Simulation summary

According to PET-OMat-S+D3(BJ) (machine-learned potential), hexagonal ordered In0.5Ga0.5S [P-6m2, hexagonal] has a volume of 23.8 Å³ per atom.

According to r2SCAN, a sheet of HfW2S3Se3 (remark: doubtful) has an E_vac − E_CBM of 5.39 eV.